Crystal	Case	Functional	Remark	Result
OH-terminated amorphous TiO2 (4.1 OH nm⁻²)	reaction C2H5O* + H2 → EtOH + H* at a full inhibitor layer of ethanol (bound by EtOH + OH* → C2H5O* + H2O; 4.1 per nm²), 1.46 nm² slab cell, gas phase at 10 Pa	transition-state theory on r2SCAN+rVV10	this method missed its lab check on layers' densities and losses; one patch of a glass that a learned potential made; the loss may only thin the layer	log10(net TOF / s⁻¹) at 150 °C, without competing reactions -13.3; log10(net TOF / s⁻¹) at 250 °C, without competing reactions -10.2; log10(net TOF / s⁻¹) at 350 °C, without competing reactions -8.2; log10(net TOF / s⁻¹) at 450 °C, without competing reactions -6.8
bare TiN(100) surface	reaction Mo(NtBu)2(NMe2)2 → Mo(NtBu)2(NMe2)* + NMe2* (Mo(NtBu)2(NMe2)2 = bis(tert-butylimido)bis(dimethylamido)molybdenum) at a full inhibitor layer of ethanol (bound by EtOH → C2H5O* + ½ H2; 6.7 per nm²), less one molecule per cell,, 1.78 nm² slab cell, gas phase at 10 Pa	transition-state theory on optB88-vdW//r2SCAN+rVV10	not checked against measurements; a product has no bond to the surface, and might desorb; the product can fall back, so it assumes a further step that takes 1 s; with estimated vibrations	log10(net TOF / s⁻¹) at 150 °C, without competing reactions -22.9; log10(net TOF / s⁻¹) at 250 °C, without competing reactions -22.2; log10(net TOF / s⁻¹) at 350 °C, without competing reactions -21.7
clean Ru(0001)	reaction HfCp(NMe2)3 → C11H22HfN3* + H* (by C-H scission; HfCp(NMe2)3 = (cyclopentadienyl)tris(dimethylamido)hafnium) at a full inhibitor layer of methanesulfonic acid (bound by MeSO3H → CH3SO3* + ½ H2; 5.7 per nm²), 1.57 nm² slab cell, gas phase at 10 Pa	transition-state theory on rev-vdW-DF2//r2SCAN+rVV10	not checked against measurements; a higher saddle may lie on the way; a product has no bond to the surface, and might desorb; an inhibitor lifts off the surface, over an unknown barrier; assumes that the H is carried off; includes a rearrangement of the surface; the inhibitors move aside, over an unknown barrier; with estimated vibrations	log10(net TOF / s⁻¹) at 150 °C, without competing reactions -11.7; log10(net TOF / s⁻¹) at 250 °C, without competing reactions -10.8; log10(net TOF / s⁻¹) at 350 °C, without competing reactions -10.2
clean Mo(110)	reaction MoO2(acac)2 → C10H13MoO6* + H* (by C-H scission; MoO2(acac)2 = bis(acetylacetonato)dioxomolybdenum) at a full inhibitor layer of aniline (bound by aniline → C6H6N* + ½ H2; 2.6 per nm²), 1.54 nm² slab cell, gas phase at 10 Pa	transition-state theory on optB88-vdW//r2SCAN+rVV10	not checked against measurements; a product has no bond to the surface, and might desorb; assumes that the H is carried off; with estimated vibrations	log10(net TOF / s⁻¹) at 150 °C, without competing reactions -7.1; log10(net TOF / s⁻¹) at 250 °C, without competing reactions -6.5; log10(net TOF / s⁻¹) at 350 °C, without competing reactions -6.3
OH-terminated amorphous HfO2 (6.7 OH nm⁻²)	reaction O-H* + Hf(MeCp)2Me2 → O-Hf(MeCp)2Me* + CH4 (Hf(MeCp)2Me2 = dimethylbis(methylcyclopentadienyl)hafnium) at a full inhibitor layer of aniline (bound by aniline + OH* → C6H6N* + H2O; 4.2 per nm²), less one molecule per cell,, 1.19 nm² slab cell, gas phase at 10 Pa	transition-state theory on rev-vdW-DF2//r2SCAN+rVV10	not checked against measurements; a surface atom is drawn up, over an unknown barrier; an unconfirmed saddle; one patch of a glass that a learned potential made; with estimated vibrations	log10(net TOF / s⁻¹) at 150 °C, without competing reactions -20.7; log10(net TOF / s⁻¹) at 250 °C, without competing reactions -17.3; log10(net TOF / s⁻¹) at 350 °C, without competing reactions -15.1
OH-terminated amorphous SiO2 (4.1 OH nm⁻²)	reaction O-H* + MoOCl4 → O-MoOCl3* + HCl at a full inhibitor layer of butylphosphonic acid (bound by BuPO3H2 + OH* → PC4H10O3* + H2O; 3.4 per nm²), 1.45 nm² slab cell, gas phase at 10 Pa	transition-state theory on r2SCAN+rVV10	not checked against measurements; from a constrained structure, not a true saddle; one patch of a glass that a learned potential made; the slab has a lower form; the true top may be higher; with estimated vibrations	log10(net TOF / s⁻¹) at 250 °C, without competing reactions -21.9; log10(net TOF / s⁻¹) at 400 °C, without competing reactions -17.3; log10(net TOF / s⁻¹) at 550 °C, without competing reactions -14.3
hydroxylated monoclinic ZrO2(-111) with 4.5 bridging OH nm⁻²	reaction O-H* + Zr(NMe2)4 → O-Zr(NMe2)3* + HNMe2 (Zr(NMe2)4 = tetrakis(dimethylamido)zirconium) at a full inhibitor layer of (dimethylamino)trimethylsilane (bound by SiMe3(NMe2) + H* → SiC3H9* + C2H7N; 3.0 per nm²), 1.33 nm² slab cell, gas phase at 10 Pa	transition-state theory on rev-vdW-DF2//r2SCAN+rVV10	not checked against measurements; a higher saddle may lie on the way; no saddle was found; the products lie above the transition state; with estimated vibrations	log10(net TOF / s⁻¹) at 150 °C, without competing reactions -46.1; log10(net TOF / s⁻¹) at 250 °C, without competing reactions -38.7; log10(net TOF / s⁻¹) at 350 °C, without competing reactions -33.6
OH-terminated amorphous Al2O3 (7.2 OH nm⁻²)	reaction [C4H9O3P]H* + Ru(EtCp)2 → [C4H9O3P]Ru(EtCp)* + EtCpH (Ru(EtCp)2 = bis(ethylcyclopentadienyl)ruthenium) at a full inhibitor layer of butylphosphonic acid (bound by BuPO3H2 + OH* → PC4H10O3* + H2O; 5.4 per nm²), less one molecule per cell,, 1.11 nm² slab cell, gas phase at 10 Pa	transition-state theory on ωB97M-V//r2SCAN+rVV10	not checked against measurements; one patch of a glass that a learned potential made; the reference layer relaxed to a lower form; the slab has a lower form; with estimated vibrations	log10(net TOF / s⁻¹) at 150 °C, without competing reactions -23.2; log10(net TOF / s⁻¹) at 250 °C, without competing reactions -19.3; log10(net TOF / s⁻¹) at 350 °C, without competing reactions -16.6
amorphous WO3 with 4.1 OH per nm² (a model of tungsten's native oxide)	reaction O-[C3H9Si]* + HfCl4 → O-HfCl3* + [C3H9Si]Cl at a full inhibitor layer of (dimethylamino)trimethylsilane (bound by SiMe3(NMe2) + H* → SiC3H9* + C2H7N; 2.7 per nm²), 1.46 nm² cell, gas at 10 Pa	transition-state theory on HSE06-D3(BJ)//r2SCAN+rVV10	not checked against measurements; from a constrained structure, not a true saddle; one patch of a glass that a learned potential made; with estimated vibrations	log10(net TOF / s⁻¹) at 150 °C, without competing reactions -20.8; log10(net TOF / s⁻¹) at 250 °C, without competing reactions -17.0; log10(net TOF / s⁻¹) at 350 °C, without competing reactions -14.4
amorphous Si3N4 slab with NH2 and NH densities of 4.3 and 4.3 nm⁻² bearing the N-MoF5* species left when MoF6 reacts with N-H* and gives off HF	reaction MoF5* + H2 → MoHF4* + HF, 1.16 nm² slab cell, gas phase at 10 Pa	transition-state theory on HSE06-D3(BJ)//r2SCAN+rVV10	not checked against measurements; its edge-sharing tetrahedra may be unusually reactive; one patch of a glass that a learned potential made; the precursor's own reaction is doubtful; the saddle may be that of another motion; the slab has a lower form	log10(net TOF / s⁻¹) at 150 °C, without competing reactions -10.6; log10(net TOF / s⁻¹) at 250 °C, without competing reactions -8.3; log10(net TOF / s⁻¹) at 350 °C, without competing reactions -6.7; log10(net TOF / s⁻¹) at 450 °C, without competing reactions -5.5
clean W(110)	reaction Hf(MeCp)2Me(OMe) → Hf(MeCp)2(OMe)* + Me* (Hf(MeCp)2Me(OMe) = methoxo(methyl)bis(methylcyclopentadienyl)hafnium) at a full inhibitor layer of pyridine (bound by pyridine → C5H4N* + ½ H2; 4.7 per nm²), less one molecule per cell,, 1.48 nm² slab cell, gas phase at 10 Pa	transition-state theory on optB88-vdW//r2SCAN+rVV10	not checked against measurements; a product has no bond to the surface, and might desorb; the product can fall back, so it assumes a further step that takes 1 s; with estimated vibrations	log10(net TOF / s⁻¹) at 150 °C, without competing reactions -18.0; log10(net TOF / s⁻¹) at 250 °C, without competing reactions -16.9; log10(net TOF / s⁻¹) at 350 °C, without competing reactions -16.9
clean Co(0001)	reaction MoOCl4 → MoCl4* + O*, 0.84 nm² slab cell, gas phase at 10 Pa	transition-state theory on r2SCAN+rVV10	this method missed its lab check on sticking probabilities; other bonds change too; the adsorbed molecule has a nearly broken bond; the path was followed in a higher electronic state; the product can fall back, so it assumes a further step that takes 1 s; with estimated vibrations	log10(net TOF / s⁻¹) at 150 °C, without competing reactions -2.4; log10(net TOF / s⁻¹) at 250 °C, without competing reactions -2.1; log10(net TOF / s⁻¹) at 350 °C, without competing reactions -1.8; log10(net TOF / s⁻¹) at 450 °C, without competing reactions -1.7
a-Si2N2O with NH2, OH and NH surface densities of 1.7, 3.4 and 3.4 nm⁻²	reaction OH* + aniline → NHPh* + H2O, 1.18 nm² slab cell, gas phase at 10 Pa	transition-state theory on rev-vdW-DF2//r2SCAN+rVV10	this method missed its lab check on sticking probabilities; its edge-sharing tetrahedra may be unusually reactive; one patch of a glass that a learned potential made; the slab has a lower form; with estimated vibrations	log10(net TOF / s⁻¹) at 150 °C, without competing reactions -11.7; log10(net TOF / s⁻¹) at 250 °C, without competing reactions -9.6; log10(net TOF / s⁻¹) at 350 °C, without competing reactions -8.2; log10(net TOF / s⁻¹) at 450 °C, without competing reactions -7.2
OH-terminated amorphous InGaZnO4 (6.9 OH nm⁻²)	reaction Ru(tmm)(CO)3 → Ru(tmm)(CO)2* + CO (Ru(tmm)(CO)3 = tricarbonyl(trimethylenemethane)ruthenium) at a full inhibitor layer of butanethiol (bound by BuSH + OH* → C4H9S* + H2O; 5.2 per nm²), less one molecule per cell,, 1.16 nm² slab cell, gas phase at 10 Pa	transition-state theory on r2SCAN+rVV10	not checked against measurements; a higher saddle may lie on the way; no saddle was found; one patch of a glass that a learned potential made; the products lie above the transition state; the slab has a lower form; with estimated vibrations	log10(net TOF / s⁻¹) at 150 °C, without competing reactions -30.1; log10(net TOF / s⁻¹) at 250 °C, without competing reactions -24.4; log10(net TOF / s⁻¹) at 350 °C, without competing reactions -20.5
OH-terminated amorphous Ta2O5 (4.7 OH nm⁻²)	reaction MoCl5 → MoCl4* + Cl* at a full inhibitor layer of butanethiol (bound by BuSH + OH* → C4H9S* + H2O; 3.1 per nm²), 1.27 nm² slab cell, gas phase at 10 Pa	transition-state theory on rev-vdW-DF2//r2SCAN+rVV10	not checked against measurements; an unconfirmed saddle; one patch of a glass that a learned potential made; other bonds change too; the product can fall back, so it assumes a further step that takes 1 s; the slab has a lower form; with estimated vibrations	log10(net TOF / s⁻¹) at 250 °C, without competing reactions -11.0; log10(net TOF / s⁻¹) at 400 °C, without competing reactions -11.5; log10(net TOF / s⁻¹) at 550 °C, without competing reactions -11.8
bare TiC(100) surface	reaction HfCl4 → HfCl3* + Cl* at a full inhibitor layer of butanethiol (bound by BuSH → C4H9S* + H*; 2.5 per nm²), 1.21 nm² slab cell, gas phase at 10 Pa	transition-state theory on rev-vdW-DF2//r2SCAN+rVV10	not checked against measurements; an unconfirmed saddle; the product can fall back, so it assumes a further step that takes 1 s; with estimated vibrations	log10(net TOF / s⁻¹) at 150 °C, without competing reactions -8.0; log10(net TOF / s⁻¹) at 250 °C, without competing reactions -6.3; log10(net TOF / s⁻¹) at 350 °C, without competing reactions -5.1
Cu2O(100) surface bearing 5.6 bridging OH groups per nm², representing the native oxide of copper	reaction O-H* + HfCp(OMe)3 → O-Hf(OMe)3* + CpH (HfCp(OMe)3 = (cyclopentadienyl)trimethoxohafnium), 1.43 nm² slab cell, gas phase at 10 Pa	transition-state theory on optB88-vdW//r2SCAN+rVV10	r2SCAN+rVV10 missed its lab check on sticking probabilities; with estimated vibrations	log10(net TOF / s⁻¹) at 150 °C, without competing reactions 1.1; log10(net TOF / s⁻¹) at 250 °C, without competing reactions 0.0; log10(net TOF / s⁻¹) at 350 °C, without competing reactions -0.7; log10(net TOF / s⁻¹) at 450 °C, without competing reactions -1.1
clean Cu(111)	reaction RuCp2 → C10H9Ru* + H* (by C-H scission; RuCp2 = bis(cyclopentadienyl)ruthenium) at a full inhibitor layer of aniline (bound by aniline → C6H6N* + ½ H2; 5.4 per nm²), 1.48 nm² slab cell, gas phase at 10 Pa	transition-state theory on optB88-vdW//r2SCAN+rVV10	not checked against measurements; a surface atom is drawn up, over an unknown barrier; from a constrained structure, not a true saddle; the final products' energy is unknown; with estimated vibrations	log10(net TOF / s⁻¹) at 150 °C, without competing reactions -29.9; log10(net TOF / s⁻¹) at 250 °C, without competing reactions -24.2; log10(net TOF / s⁻¹) at 350 °C, without competing reactions -20.2
Si0.5Ge0.5(100), with OH on each dimer's Si and H on its Ge, on alternate sides of the row	reaction OH* + BuSH → SBu* + H2O (BuSH = butanethiol), 1.22 nm² slab cell, gas phase at 10 Pa	transition-state theory on ωB97M-V//r2SCAN+rVV10	r2SCAN+rVV10 missed its lab check on sticking probabilities; one random arrangement of the alloy; with estimated vibrations	log10(net TOF / s⁻¹) at 150 °C, without competing reactions -11.8; log10(net TOF / s⁻¹) at 250 °C, without competing reactions -9.8; log10(net TOF / s⁻¹) at 350 °C, without competing reactions -8.5; log10(net TOF / s⁻¹) at 450 °C, without competing reactions -7.5